1. Lu2Se2ClF [P21/m]: r2SCAN+D4 formation energy -2.71 eV/atom
2. HfAg [P4/nmm]: r²SCAN formation energy -0.08 eV/atom
3. La2H5 [P4/nmm]: r2SCAN+rVV10 formation energy -0.72 eV/atom
4. CsSbTe2 [R3m]: r2SCAN+rVV10 formation energy -0.62 eV/atom
5. Tm(OH)2Cl [P21/m]: vdW-DF-cx formation energy -2.21 eV/atom
6. Ti3HgN [Pm-3m]: r²SCAN formation energy -0.97 eV/atom
7. KCuAu2S2 [P2/c]: r²SCAN formation energy -0.55 eV/atom
8. Rh2Sn [Pnma]: r²SCAN formation energy -0.37 eV/atom
9. TiNb2O3 [P4/mmm]: r²SCAN formation energy -2.41 eV/atom
10. TeS [P3221]: r2SCAN+D4 formation energy 0.05 eV/atom
11. K3HBr2 [P-3m1]: r2SCAN+rVV10 formation energy -1.40 eV/atom
12. Zr6FeAl2 [P-62m]: PBEsol formation energy -0.32 eV/atom